{"formula": "OsGaAl", "sg": "P4/nmm", "xc": "r²SCAN+rVV10", "mean electron effective mass [m_e]": 0.55}
{"formula": "cubic perovskite BaSiO₃", "xc": "DFT (r2SCAN)", "mean electron effective mass [m_e]": 0.27}
{"formula": "CsGeIBr₂", "sg": "P2₁2₁2₁", "xc": "r²SCAN+rVV10", "mean electron effective mass [m_e]": 0.74}
{"formula": "InBi₂Se₄Cl", "sg": "R3m", "xc": "r²SCAN+rVV10", "mean electron effective mass [m_e]": 0.26}
{"formula": "Zn₂P₂S₆", "sg": "C2/m", "xc": "DFT (r2SCAN)", "mean electron effective mass [m_e]": 0.34}
{"formula": "Ge₂TeI₂", "sg": "P3̄m1", "xc": "r²SCAN+D4", "mean electron effective mass [m_e]": 0.79}
{"formula": "CuGe₂N₃", "sg": "Cmc2₁", "xc": "DFT (r2SCAN)", "mean electron effective mass [m_e]": 0.20}
{"formula": "SnBa₄S₅", "sg": "I4/mmm", "xc": "DFT (r2SCAN)", "mean electron effective mass [m_e]": 0.26}
{"formula": "CuLuS₂", "sg": "Pnma", "xc": "DFT (r2SCAN)", "mean electron effective mass [m_e]": 0.75}
{"formula": "Sr2MgWO6", "sg": "I4/m", "xc": "DFT (r2SCAN)", "mean electron effective mass [m_e]": 1.31}
{"formula": "TlI-type TlBr", "xc": "HSE06 with spin-orbit coupling where it matters", "mean electron effective mass [m_e]": 0.33, "observed": "TlBr (cubic, Pm-3m): electron mass = 0.5 m_e (polaron)"}
{"formula": "In₅P₃S₂Br₂", "sg": "Imm2", "xc": "r²SCAN+rVV10", "mean electron effective mass [m_e]": 0.20}